First-principles data

LAK with a full core hole on r²SCAN geometries predicts that an O atom (neighbours Ga at 1.86 Å (which has 4 O), Zn at 1.94 Å (4 O), In at 2.21 Å (6 O)) in InGaZnO₄ in a low-density amorphous state at 5.24 g/cm³ (defect-free quenched configuration #5, spectral broadening 1 eV, measured ZnO peak used as the energy calibration standard) (remark: such values missed their lab check; a learned potential made the glass) has an E_onset (O K-edge, σ = 0.25 Mb) of 531.62 eV, a center of gravity of the O K-edge absorption from 528 to 548 eV of 538.37 eV, an O K-edge XANES peak energy (peak 1 of 4) of 533.0 eV, an E_peak (O K-edge XAS, 2nd of 4 peaks) of 535.9 eV, a photon energy at the 3rd of 4 O K-edge absorption maxima of 540.1 eV and an E_peak (O K-edge XAS, peak 4 of 4) of 542.6 eV.
LAK with a full core hole on r²SCAN geometries gives an O atom (neighbours Zn at 2.01 Å (which has 4 O), In at 2.09 Å (5 O), In at 2.14 Å (6 O)) in a-InGaZnO (In:Ga:Zn = 3:1:2) (defect-free quenched configuration #7, spectral broadening 1 eV, measured ZnO peak used as the energy calibration standard) (remark: such values missed their lab check; a learned potential made the glass) an E_onset (O K-edge, σ = 0.25 Mb) of 530.89 eV, a center of gravity of the O K-edge absorption from 528 to 548 eV of 538.17 eV, an O K-edge XANES peak energy (peak 1 of 3) of 533.7 eV, an E_peak (O K-edge XAS, 2nd of 3 peaks) of 537.6 eV and a photon energy at the 3rd of 3 O K-edge absorption maxima of 542.5 eV.
LAK with a full core hole on r²SCAN geometries gives an O atom (neighbours In at 2.18 Å (which has 6 O), In at 2.18 Å (6 O), In at 2.39 Å (6 O), In at 2.50 Å (6 O)) in amorphous In-Zn mixed oxide with a molar In-to-Zn ratio of 5:1 (defect-free quenched configuration #2, spectral broadening 1 eV, measured ZnO peak used as the energy calibration standard) (remark: such values missed their lab check; a learned potential made the glass) an E_onset (O K-edge, σ = 0.25 Mb) of 531.21 eV, a center of gravity of the O K-edge absorption from 528 to 548 eV of 537.56 eV, an O K-edge XANES peak energy (peak 1 of 3) of 533.2 eV, an E_peak (O K-edge XAS, 2nd of 3 peaks) of 536.3 eV and a photon energy at the 3rd of 3 O K-edge absorption maxima of 539.3 eV.